DFT results

Task: estimate the r2SCAN molecular dynamics result for the recoil ejection of HfF from the surface of hydroxylated m-HfO2 (-111) with 2.3/nm² terminal OH and 2.3/nm² bridging OH, subsequently modified by replacing OH with F (3.1/nm²) (E_kick = 20.18 eV away from the surface along its normal, on HfF as a whole incl. bridging ligands, single run, 6 Hf-O and 1 F-Hf anchoring bonds, Hf 2.01 Å below the topmost atom, 1.31 nm² cell, 0 K, fragment tracked as kicked atoms with attached ligands, dissociated ones removed) (remark: may be off, as the trajectory didn't conserve energy well).
Answer: drag-back force on the escaping fragment at 11.8 fs 7.46 eV/Å, drag-back force on the escaping fragment at 25.3 fs 7.66 eV/Å, drag-back force on the escaping fragment at 38.8 fs 5.93 eV/Å, drag-back force on the escaping fragment at 56.8 fs 5.12 eV/Å, drag-back force on the escaping fragment at 75.95 fs 5.24 eV/Å and drag-back force on the escaping fragment at 101.45 fs 4.09 eV/Å

Task: estimate the r2SCAN molecular dynamics result for the recoil ejection of MoO from the surface of Mo(110), with half a layer of O in threefold hollows (2×1), then modified (added F: 7.2 per nm²) (kick along the outward normal to the group MoO as a whole with ligands that it shared with its neighbours, which has 10 Mo-Mo, 1 Mo-F, 1 Mo-O and 2 O-Mo bonds to the surface and whose Mo lies 1.42 Å below the highest atom, 1.12 nm² cell at 0 K, one trajectory after a recoil of 15.35 eV, the departing fragment being the kicked atoms with any ligands that hung on them, less any that have broken away).
Answer: drag-back force on the escaping fragment at 106.93 fs 3.40 eV/Å, drag-back force on the escaping fragment at 135.6 fs -0.23 eV/Å, drag-back force on the escaping fragment at 167.26 fs 0.17 eV/Å and drag-back force on the escaping fragment at 206.31 fs -0.83 eV/Å